- the reaction Pt(acac)2* → Pt(CH3C(O)CHC(CH2)O)(acac)* + H* on Pt(111), acac: acetylacetonate: RPBE//rev-vdW-DF2 (remark: the reactant is unbound in this method, so this means little) E_TS − E_IS, with the adsorbed reactant as initial state 1.07 eV
- beta-Si₃N₄, carbon-boron pair (C_N–B_Si), 3-fold Si-coordinated N site, mean distance 1.73 Å, total magnetic moment 0 μB for q = 0 and 1 μB for q = -1: DD-r²SCAN (remark: such values missed their lab check) Franck–Condon shift d_FC in charge state 0, from the geometry of charge state -1 0.83 eV, Huang–Rhys factor in charge state 0, starting from the geometry of charge state -1 15, accepting-mode phonon energy ħΩ for charge state 0, along the 0/-1 configuration coordinate 47 meV, Franck–Condon shift d_FC in charge state -1, from the geometry of charge state 0 3.52 eV, Huang–Rhys factor in charge state -1, starting from the geometry of charge state 0 70, accepting-mode phonon energy ħΩ for charge state -1, along the 0/-1 configuration coordinate 49 meV
- acetone adsorbed on bare monoclinic ZrO2(-111), coverage 0.75 × 10¹⁴ cm⁻², molecular state: r²SCAN+rVV10 (remark: a bond of the surface opens) shortest O(adsorbate)-Zr(surface) bond length 1.98 Å, shortest C(adsorbate)-O(surface) bond length 1.46 Å, largest Δr(C–O) upon adsorption 0.166 Å, maximum change in C–C bond length upon adsorption 0.015 Å
- hexagonal Ta₂AlC in P6₃/mmc, no. 194, potassium diffusion by exchange with a vacancy, substituting for Al, as a complex with a vacant Al site: RPBE on r²SCAN geometries (remark: the same calculation in r2SCAN missed its lab check; diffusion in real samples may be far faster) diffusion activation energy at the equilibrium vacancy concentration, bulk Al reference 3.20 eV
- cubic TaC in Fm3̄m, no. 225, sodium diffusion by exchange with a vacancy, substituting for Ta, as a complex with a vacant Ta site: DFT (r2SCAN) (remark: this method missed its lab check) diffusion activation energy at constant vacancy concentration 5.45 eV
- Si(100)-(2×1)-H phase with all dimers doubly occupied as H–Si–Si–H, band of the C-H stretch of CH2 bonded to C and N (the 2nd highest in wavenumber of 4 such; 3 modes per cell) at the reacting site after the step Si-H* + Hf(NEt2)4 → Si-Hf(NEt2)3* + HNEt2, cell covering 1.2 square nanometres: r²SCAN+rVV10 (remark: the product may have lower forms) harmonic vibrational frequency of the band's lowest mode 2941 cm^-1, ω_harm (highest mode of the band) 2967 cm^-1
- clean Ta(110), surface Ta atom (bonded to H and 10 Ta, and to N of the adsorbate; 0.1 Å above the adsorbate-free surface's top heavy atom) beside reacted SiMe2(NMe2)2 (split into C4H12NSi (on Ta), C2H5N (on Ta) and H (on Ta)), adsorbed at a surface density of 0.81 × 10¹⁴ per cm²: r²SCAN on r²SCAN+rVV10 geometries (remark: other products may be lower) net Bader charge of the tantalum atom in the ground state 0.47 e, Ta Bader charge (core-hole state, incl. hole charge) -0.24 e
- amorphous SiO₂ with surface densities of 2.1 OSi(CH3)3 per nm² and 2.1 OH per nm², recoil ejection of Si(CH3)3 from the surface, 1.45 nm² cell, 0 K, one simulation of a 11.59 eV kick along the outward normal to the whole Si(CH₃)₃ unit, which is anchored by 1 Si-O bond and whose Si sits 2.09 Å below the top atom: r²SCAN molecular dynamics (remark: a learned potential made the glass) pull-back force on Si(CH₃)₃ at 10.3 fs 4.25 eV/Å, pull-back force on Si(CH₃)₃ at 20.8 fs 3.96 eV/Å, pull-back force on Si(CH₃)₃ at 31.3 fs 3.48 eV/Å, pull-back force on Si(CH₃)₃ at 44.8 fs 2.99 eV/Å, pull-back force on Si(CH₃)₃ at 61.3 fs 2.59 eV/Å, pull-back force on Si(CH₃)₃ at 80.8 fs 1.64 eV/Å